Calculated properties

When an isolated system of one neutral manganese atom and one neutral mercury atom (lowest state found, φ defined by V(r) = (Z_1Z_2e²/4πε_0r)φ(r)) is calculated with scalar-relativistic r2SCAN (remark: not checked against measurements), the screening function of the repulsive pair potential at 1.3 Å is 0.00228, the screening function of the repulsive pair potential at 1.4 Å is 0.00167, the screening function of the repulsive pair potential at 1.5 Å is 0.00123, the screening function of the repulsive pair potential at 1.6 Å is 0.000879, the screening function of the repulsive pair potential at 1.8 Å is 0.000439 and the screening function of the repulsive pair potential at 2 Å is 0.000215.

When an isolated system of one neutral neon atom and one neutral zirconium atom (lowest state found, φ defined by V(r) = (Z_1Z_2e²/4πε_0r)φ(r)) is calculated with scalar-relativistic r2SCAN (remark: not checked against measurements), the screening function of the repulsive pair potential at 0.5 Å is 0.0721, the screening function of the repulsive pair potential at 0.6 Å is 0.0492 and the screening function of the repulsive pair potential at 0.7 Å is 0.0329.

When an isolated system of one neutral strontium atom and one neutral lead atom (lowest state found, φ defined by V(r) = (Z_1Z_2e²/4πε_0r)φ(r)) is calculated with scalar-relativistic r2SCAN (remark: not checked against measurements; lacks spin-orbit coupling, which matters here), the screening function of the repulsive pair potential at 1.8 Å is 0.000568, the screening function of the repulsive pair potential at 2 Å is 0.000305, the screening function of the repulsive pair potential at 2.2 Å is 0.000149, the screening function of the repulsive pair potential at 2.4 Å is 5.04e-05, the screening function of the repulsive pair potential at 2.6 Å is -2.74e-05 and the screening function of the repulsive pair potential at 2.8 Å is -7.44e-05.

We ran scalar-relativistic r2SCAN on an isolated system of one neutral tellurium atom and one neutral osmium atom (lowest state found, φ defined by V(r) = (Z_1Z_2e²/4πε_0r)φ(r)) (remark: not checked against measurements) and found that its screening function of the repulsive pair potential at 0.4 Å is 0.0599, its screening function of the repulsive pair potential at 0.45 Å is 0.0467, its screening function of the repulsive pair potential at 0.5 Å is 0.0373, its screening function of the repulsive pair potential at 0.6 Å is 0.0247, its screening function of the repulsive pair potential at 0.7 Å is 0.0166 and its screening function of the repulsive pair potential at 0.8 Å is 0.0112.

When an isolated pair of neutral Ti and Tl atoms (lowest electronic state found, the interaction energy over the bare nuclei's repulsion) is calculated with scalar-relativistic r2SCAN (remark: not checked against measurements), the screening function of the repulsive pair potential at 0.3 Å is 0.117, the screening function of the repulsive pair potential at 0.35 Å is 0.0912, the screening function of the repulsive pair potential at 0.4 Å is 0.0715, the screening function of the repulsive pair potential at 0.45 Å is 0.0568, the screening function of the repulsive pair potential at 0.5 Å is 0.0459 and the screening function of the repulsive pair potential at 0.6 Å is 0.0308.

We ran scalar-relativistic r2SCAN on an isolated system of one neutral scandium atom and one neutral tin atom (lowest state found, φ defined by V(r) = (Z_1Z_2e²/4πε_0r)φ(r)) (remark: not checked against measurements) and found that its screening function of the repulsive pair potential at 0.25 Å is 0.178, its screening function of the repulsive pair potential at 0.3 Å is 0.140, its screening function of the repulsive pair potential at 0.35 Å is 0.110, its screening function of the repulsive pair potential at 0.4 Å is 0.0879, its screening function of the repulsive pair potential at 0.45 Å is 0.0717 and its screening function of the repulsive pair potential at 0.5 Å is 0.0595.

We ran scalar-relativistic r2SCAN on an isolated pair of neutral Te and Hf atoms (lowest electronic state found, the interaction energy over the bare nuclei's repulsion) (remark: not checked against measurements) and found that its screening function of the repulsive pair potential at 0.4 Å is 0.0608, its screening function of the repulsive pair potential at 0.45 Å is 0.0471, its screening function of the repulsive pair potential at 0.5 Å is 0.0372, its screening function of the repulsive pair potential at 0.6 Å is 0.0242, its screening function of the repulsive pair potential at 0.7 Å is 0.0161 and its screening function of the repulsive pair potential at 0.8 Å is 0.0109.

We ran scalar-relativistic r2SCAN on an isolated system of one neutral tellurium atom and one neutral xenon atom (lowest state found, φ defined by V(r) = (Z_1Z_2e²/4πε_0r)φ(r)) (remark: not checked against measurements) and found that its screening function of the repulsive pair potential at 2.4 Å is 0.000111, its screening function of the repulsive pair potential at 2.6 Å is 6.92e-05, its screening function of the repulsive pair potential at 2.8 Å is 5.97e-05, its screening function of the repulsive pair potential at 3 Å is 3.37e-05, its screening function of the repulsive pair potential at 3.25 Å is 1.32e-05 and its screening function of the repulsive pair potential at 3.5 Å is 3.64e-06.

We ran scalar-relativistic r2SCAN on an isolated system of one neutral chromium atom and one neutral tin atom (lowest state found, φ defined by V(r) = (Z_1Z_2e²/4πε_0r)φ(r)) (remark: not checked against measurements) and found that its screening function of the repulsive pair potential at 1.3 Å is 0.00350, its screening function of the repulsive pair potential at 1.4 Å is 0.00245, its screening function of the repulsive pair potential at 1.5 Å is 0.00168, its screening function of the repulsive pair potential at 1.6 Å is 0.00114, its screening function of the repulsive pair potential at 1.8 Å is 0.000469 and its screening function of the repulsive pair potential at 2 Å is 0.000121.

We ran scalar-relativistic r2SCAN on an isolated system of one neutral copper atom and one neutral yttrium atom (lowest state found, φ defined by V(r) = (Z_1Z_2e²/4πε_0r)φ(r)) (remark: not checked against measurements) and found that its screening function of the repulsive pair potential at 0.25 Å is 0.176, its screening function of the repulsive pair potential at 0.3 Å is 0.136, its screening function of the repulsive pair potential at 0.35 Å is 0.106, its screening function of the repulsive pair potential at 0.4 Å is 0.0845, its screening function of the repulsive pair potential at 0.45 Å is 0.0679 and its screening function of the repulsive pair potential at 0.5 Å is 0.0550.

We ran scalar-relativistic r2SCAN on an isolated pair of neutral He and Se atoms (lowest electronic state found, the interaction energy over the bare nuclei's repulsion) (remark: not checked against measurements) and found that its screening function of the repulsive pair potential at 1.3 Å is 0.00461, its screening function of the repulsive pair potential at 1.4 Å is 0.00377, its screening function of the repulsive pair potential at 1.5 Å is 0.00332, its screening function of the repulsive pair potential at 1.6 Å is 0.00312, its screening function of the repulsive pair potential at 1.8 Å is 0.00256 and its screening function of the repulsive pair potential at 2 Å is 0.00150.

When an isolated system of one neutral magnesium atom and one neutral rubidium atom (lowest state found, φ defined by V(r) = (Z_1Z_2e²/4πε_0r)φ(r)) is calculated with scalar-relativistic r2SCAN (remark: not checked against measurements), the screening function of the repulsive pair potential at 0.5 Å is 0.0732, the screening function of the repulsive pair potential at 0.6 Å is 0.0509, the screening function of the repulsive pair potential at 0.7 Å is 0.0352, the screening function of the repulsive pair potential at 0.8 Å is 0.0253, the screening function of the repulsive pair potential at 0.9 Å is 0.0190 and the screening function of the repulsive pair potential at 1 Å is 0.0148.

We ran scalar-relativistic r2SCAN on an isolated system of one neutral oxygen atom and one neutral zinc atom (lowest state found, φ defined by V(r) = (Z_1Z_2e²/4πε_0r)φ(r)) (remark: not checked against measurements) and found that its screening function of the repulsive pair potential at 0.125 Å is 0.413, its screening function of the repulsive pair potential at 0.15 Å is 0.356, its screening function of the repulsive pair potential at 0.2 Å is 0.269, its screening function of the repulsive pair potential at 0.25 Å is 0.210, its screening function of the repulsive pair potential at 0.3 Å is 0.170 and its screening function of the repulsive pair potential at 0.35 Å is 0.137.

When an isolated system of one neutral strontium atom and one neutral tellurium atom (lowest state found, φ defined by V(r) = (Z_1Z_2e²/4πε_0r)φ(r)) is calculated with scalar-relativistic r2SCAN (remark: not checked against measurements), the screening function of the repulsive pair potential at 1.3 Å is 0.00374, the screening function of the repulsive pair potential at 1.4 Å is 0.00280, the screening function of the repulsive pair potential at 1.5 Å is 0.00210, the screening function of the repulsive pair potential at 1.6 Å is 0.00156, the screening function of the repulsive pair potential at 1.8 Å is 0.000820 and the screening function of the repulsive pair potential at 2 Å is 0.000332.

When an isolated system of one neutral helium atom and one neutral rubidium atom (lowest state found, φ defined by V(r) = (Z_1Z_2e²/4πε_0r)φ(r)) is calculated with scalar-relativistic r2SCAN (remark: not checked against measurements), the screening function of the repulsive pair potential at 0.07 Å is 0.585, the screening function of the repulsive pair potential at 0.1 Å is 0.490, the screening function of the repulsive pair potential at 0.125 Å is 0.426, the screening function of the repulsive pair potential at 0.15 Å is 0.371, the screening function of the repulsive pair potential at 0.2 Å is 0.285 and the screening function of the repulsive pair potential at 0.25 Å is 0.226.

When an isolated system of one neutral cesium atom and one neutral lanthanum atom (lowest state found, φ defined by V(r) = (Z_1Z_2e²/4πε_0r)φ(r)) is calculated with scalar-relativistic r2SCAN (remark: not checked against measurements), the screening function of the repulsive pair potential at 0.35 Å is 0.0844, the screening function of the repulsive pair potential at 0.4 Å is 0.0664, the screening function of the repulsive pair potential at 0.45 Å is 0.0533, the screening function of the repulsive pair potential at 0.5 Å is 0.0423, the screening function of the repulsive pair potential at 0.6 Å is 0.0278 and the screening function of the repulsive pair potential at 0.7 Å is 0.0197.

We ran scalar-relativistic r2SCAN on an isolated system of one neutral aluminum atom and one neutral vanadium atom (lowest state found, φ defined by V(r) = (Z_1Z_2e²/4πε_0r)φ(r)) (remark: not checked against measurements; r2SCAN's free V atom has a configuration that isn't the lowest in CCSD(T)) and found that its screening function of the repulsive pair potential at 0.8 Å is 0.0303, its screening function of the repulsive pair potential at 0.9 Å is 0.0222, its screening function of the repulsive pair potential at 1 Å is 0.0156, its screening function of the repulsive pair potential at 1.1 Å is 0.0108, its screening function of the repulsive pair potential at 1.2 Å is 0.00757 and its screening function of the repulsive pair potential at 1.3 Å is 0.00532.

We ran scalar-relativistic r2SCAN on an isolated system of one neutral hydrogen atom and one neutral chromium atom (lowest state found, φ defined by V(r) = (Z_1Z_2e²/4πε_0r)φ(r)) (remark: not checked against measurements) and found that its screening function of the repulsive pair potential at 1.2 Å is -0.000907 and its screening function of the repulsive pair potential at 1.3 Å is -0.00464.

When an isolated system of one neutral boron atom and one neutral manganese atom (lowest state found, φ defined by V(r) = (Z_1Z_2e²/4πε_0r)φ(r)) is calculated with scalar-relativistic r2SCAN (remark: not checked against measurements), the screening function of the repulsive pair potential at 0.35 Å is 0.146, the screening function of the repulsive pair potential at 0.4 Å is 0.119, the screening function of the repulsive pair potential at 0.45 Å is 0.0987, the screening function of the repulsive pair potential at 0.5 Å is 0.0819, the screening function of the repulsive pair potential at 0.6 Å is 0.0546 and the screening function of the repulsive pair potential at 0.7 Å is 0.0352.

We ran scalar-relativistic r2SCAN on an isolated system of one neutral boron atom and one neutral phosphorus atom (lowest state found, φ defined by V(r) = (Z_1Z_2e²/4πε_0r)φ(r)) (remark: not checked against measurements) and found that its screening function of the repulsive pair potential at 0.7 Å is 0.0532, its screening function of the repulsive pair potential at 0.8 Å is 0.0396, its screening function of the repulsive pair potential at 0.9 Å is 0.0289, its screening function of the repulsive pair potential at 1 Å is 0.0197, its screening function of the repulsive pair potential at 1.1 Å is 0.0120 and its screening function of the repulsive pair potential at 1.2 Å is 0.00599.

When an isolated system of one neutral ruthenium atom and one neutral mercury atom (lowest state found, φ defined by V(r) = (Z_1Z_2e²/4πε_0r)φ(r)) is calculated with scalar-relativistic r2SCAN (remark: not checked against measurements), the screening function of the repulsive pair potential at 2.6 Å is -1.99e-05.

When an isolated system of one neutral magnesium atom and one neutral molybdenum atom (lowest state found, φ defined by V(r) = (Z_1Z_2e²/4πε_0r)φ(r)) is calculated with scalar-relativistic r2SCAN (remark: not checked against measurements), the screening function of the repulsive pair potential at 1.1 Å is 0.00996, the screening function of the repulsive pair potential at 1.2 Å is 0.00722, the screening function of the repulsive pair potential at 1.3 Å is 0.00523, the screening function of the repulsive pair potential at 1.4 Å is 0.00385, the screening function of the repulsive pair potential at 1.5 Å is 0.00291 and the screening function of the repulsive pair potential at 1.6 Å is 0.00222.

We ran scalar-relativistic r2SCAN on an isolated system of one neutral yttrium atom and one neutral barium atom (lowest state found, φ defined by V(r) = (Z_1Z_2e²/4πε_0r)φ(r)) (remark: not checked against measurements) and found that its screening function of the repulsive pair potential at 2.4 Å is 4.9e-05, its screening function of the repulsive pair potential at 2.6 Å is -2.67e-05 and its screening function of the repulsive pair potential at 2.8 Å is -6.82e-05.

We ran scalar-relativistic r2SCAN on an isolated system of one neutral aluminum atom and one neutral calcium atom (lowest state found, φ defined by V(r) = (Z_1Z_2e²/4πε_0r)φ(r)) (remark: not checked against measurements) and found that its screening function of the repulsive pair potential at 1 Å is 0.0210, its screening function of the repulsive pair potential at 1.1 Å is 0.0156, its screening function of the repulsive pair potential at 1.2 Å is 0.0114, its screening function of the repulsive pair potential at 1.3 Å is 0.00837, its screening function of the repulsive pair potential at 1.4 Å is 0.00622 and its screening function of the repulsive pair potential at 1.5 Å is 0.00470.

We ran scalar-relativistic r2SCAN on an isolated pair of neutral Ni and Rh atoms (lowest electronic state found, the interaction energy over the bare nuclei's repulsion) (remark: not checked against measurements) and found that its screening function of the repulsive pair potential at 1.3 Å is 0.00179, its screening function of the repulsive pair potential at 1.4 Å is 0.00109, its screening function of the repulsive pair potential at 1.5 Å is 0.000610, its screening function of the repulsive pair potential at 1.6 Å is 0.000275, its screening function of the repulsive pair potential at 1.8 Å is -9.27e-05 and its screening function of the repulsive pair potential at 2 Å is -0.000235.

When an isolated system of one neutral neon atom and one neutral sulfur atom (lowest state found, φ defined by V(r) = (Z_1Z_2e²/4πε_0r)φ(r)) is calculated with scalar-relativistic r2SCAN (remark: not checked against measurements), the screening function of the repulsive pair potential at 1.4 Å is 0.00383, the screening function of the repulsive pair potential at 1.5 Å is 0.00299, the screening function of the repulsive pair potential at 1.6 Å is 0.00244, the screening function of the repulsive pair potential at 1.8 Å is 0.00188, the screening function of the repulsive pair potential at 2 Å is 0.00102 and the screening function of the repulsive pair potential at 2.2 Å is 0.000530.

When an isolated system of one neutral helium atom and one neutral iodine atom (lowest state found, φ defined by V(r) = (Z_1Z_2e²/4πε_0r)φ(r)) is calculated with scalar-relativistic r2SCAN (remark: not checked against measurements), the screening function of the repulsive pair potential at 1.4 Å is 0.00589, the screening function of the repulsive pair potential at 1.5 Å is 0.00456, the screening function of the repulsive pair potential at 1.6 Å is 0.00353, the screening function of the repulsive pair potential at 1.8 Å is 0.00210, the screening function of the repulsive pair potential at 2 Å is 0.00122 and the screening function of the repulsive pair potential at 2.2 Å is 0.000691.

We ran scalar-relativistic r2SCAN on an isolated system of one neutral potassium atom and one neutral zinc atom (lowest state found, φ defined by V(r) = (Z_1Z_2e²/4πε_0r)φ(r)) (remark: not checked against measurements) and found that its screening function of the repulsive pair potential at 1.8 Å is 0.00118, its screening function of the repulsive pair potential at 2 Å is 0.000784, its screening function of the repulsive pair potential at 2.2 Å is 0.000529, its screening function of the repulsive pair potential at 2.4 Å is 0.000343, its screening function of the repulsive pair potential at 2.6 Å is 0.000194 and its screening function of the repulsive pair potential at 2.8 Å is 9.04e-05.

When an isolated pair of neutral Ag and Hg atoms (lowest electronic state found, the interaction energy over the bare nuclei's repulsion) is calculated with scalar-relativistic r2SCAN (remark: not checked against measurements), the screening function of the repulsive pair potential at 0.4 Å is 0.0615, the screening function of the repulsive pair potential at 0.45 Å is 0.0482, the screening function of the repulsive pair potential at 0.5 Å is 0.0385, the screening function of the repulsive pair potential at 0.6 Å is 0.0257, the screening function of the repulsive pair potential at 0.7 Å is 0.0173 and the screening function of the repulsive pair potential at 0.8 Å is 0.0117.

We ran scalar-relativistic r2SCAN on an isolated system of one neutral sodium atom and one neutral krypton atom (lowest state found, φ defined by V(r) = (Z_1Z_2e²/4πε_0r)φ(r)) (remark: not checked against measurements) and found that its screening function of the repulsive pair potential at 0.2 Å is 0.267, its screening function of the repulsive pair potential at 0.25 Å is 0.210, its screening function of the repulsive pair potential at 0.3 Å is 0.165, its screening function of the repulsive pair potential at 0.35 Å is 0.131, its screening function of the repulsive pair potential at 0.4 Å is 0.106 and its screening function of the repulsive pair potential at 0.45 Å is 0.0872.

When an isolated system of one neutral nitrogen atom and one neutral lutetium atom (lowest state found, φ defined by V(r) = (Z_1Z_2e²/4πε_0r)φ(r)) is calculated with scalar-relativistic r2SCAN (remark: not checked against measurements), the screening function of the repulsive pair potential at 1.1 Å is 0.00340, the screening function of the repulsive pair potential at 1.2 Å is 0.00191, the screening function of the repulsive pair potential at 1.3 Å is 0.000902, the screening function of the repulsive pair potential at 1.4 Å is 0.000196, the screening function of the repulsive pair potential at 1.5 Å is -0.000302 and the screening function of the repulsive pair potential at 1.6 Å is -0.000644.

When an isolated system of one neutral phosphorus atom and one neutral osmium atom (lowest state found, φ defined by V(r) = (Z_1Z_2e²/4πε_0r)φ(r)) is calculated with scalar-relativistic r2SCAN (remark: not checked against measurements), the screening function of the repulsive pair potential at 0.25 Å is 0.161, the screening function of the repulsive pair potential at 0.3 Å is 0.123, the screening function of the repulsive pair potential at 0.35 Å is 0.0962, the screening function of the repulsive pair potential at 0.4 Å is 0.0764, the screening function of the repulsive pair potential at 0.45 Å is 0.0608 and the screening function of the repulsive pair potential at 0.5 Å is 0.0486.